DFT results

| formula | symmetry | functional | lattice constant a [Å] | lattice parameter b [Å] | unit-cell parameter c [Å] | density ρ [g/cc] | avg. NN distance rNN [Å] | average distance d_avg from Cd to the 4 nearest atoms [Å] |
|---|---|---|---|---|---|---|---|---|
| MgHgCd2S4 | Cm | hybrid DFT (HSE06) | 7.170 | 4.139 | 13.65 | 4.812 | 2.515 | 2.545 |